Calculated properties

Rh3Al4 (R-3m), (10-11) slab, film thickness 10.7 Å by DFT-PBEsol → surface energy 2.04 J/m²
Pd3Ag8 (C2/m) by EAM (force field) → bulk modulus 114 GPa
Sr2MnO3Cl (P4/nmm), (100) slab, film thickness 9.6 Å by r2SCAN+rVV10 → net moment 0.57 μB per atom
Sn2Ge3C (Imm2), (100) slab, film thickness 9.7 Å by PBEsol+D3 → work function 4.40 eV
NbNi (P4/mmm), (101) slab, film thickness 13.2 Å by DFT (LDA) → work function 4.89 eV
BaGeAs2O8 (C2/m), neutral oxygen-site vacancy (V_O) (site 1 of 3), simulation box of 36 atoms by GW (G₀W₀@r2SCAN) → calculated widest gap near the Fermi level 5.040 eV, calculated gap between filled and empty levels 5.040 eV
AuAg14Bi (Amm2), neutral O interstitial, 32-atom cell, from the pure elements by r2SCAN+rVV10 → defect formation energy -0.01 eV
ZnSiO3 (R3c) by AK13 → hole mass (harmonic mean over directions) 2.038 m_e
Pt3Pd7 (C2/m), (100) slab, film thickness 13.7 Å by DFT-r2SCAN → mean distance to the nearest neighbour 2.694 Å, distance between the film's outermost nuclei 12.34 Å, shortest distance between two atoms 2.628 Å
Rb2NaErF6 (Fm-3m), Lu substituting for Er, 1 in 4 by DFT-r2SCAN → net spin moment of the cell 9 μB, largest spin moment on one atom 2.874 μB
BaAuCu (P-6m2), gold-site cadmium (Cd_Au), 1 of 8 replaced by DFT-PBEsol (remark: doubtful) → substitution energy 0.89 eV
CsInBr3 (P-1), (010) surface, 15.0 Å film by HISS → calculated smallest direct gap 4.160 eV